Computed values

crystal & space group & system & method & remark & result \\
\hline
monoclinic Ge2TeSe & Pm, #6 & free carriers (electrons) & r2SCAN with spin–orbit coupling & The undoped crystal's own electrons and holes change the coefficient by 10 μV/K or more up to 10¹⁸ per cm³ at 300 K, up to 10¹⁹ at 600 K and up to 10²⁰ at 900 K, and the second set's often at heavier doping and lower temperature too. Those values, of which some even have their sign reversed, hang on the gap, and on giving electrons and holes the same relaxation time. r2SCAN usually makes a gap too narrow. HSE06 gives these bands a gap of 0.11 eV & peak thermoelectric power factor per relaxation time at 300 K 8.0 ×10¹⁰ W/(m K² s); peak thermoelectric power factor per relaxation time at 600 K 33 ×10¹⁰ W/(m K² s); peak thermoelectric power factor per relaxation time at 900 K 75 ×10¹⁰ W/(m K² s) \\
SrTb2S4 & Pnma & - & r2SCAN meta-GGA & - & ε∞ 5.56; ionic contribution to the dielectric constant 10.9; refractive index n 2.36; optical birefringence 0.078; below-bandgap Fresnel reflectance 0.164; electronic polarizability αe 25.0 Å³ per formula unit \\